| formula | case | functional | remark | peak cross-section of the O K-edge absorption (1st of 3 peaks) [Mb] | peak cross-section of the O K-edge absorption (2nd of 3 peaks) [Mb] | peak cross-section of the O K-edge absorption (3rd of 3 peaks) [Mb] |
|---|---|---|---|---|---|---|
| a-InGaZnO4 | O atom (neighbours Ga at 1.80 Å (which has 4 O), Zn at 1.99 Å (4 O), Zn at 2.04 Å (5 O)), defect-free cell from quench 1, reconstructed into a lower-energy geometry, 1 eV spectral smearing, energy scale anchored to the experimental peak of ZnO | r2SCAN with half a core hole | not checked against measurements; a learned potential made the glass | 0.74 | 1.18 | 1.06 |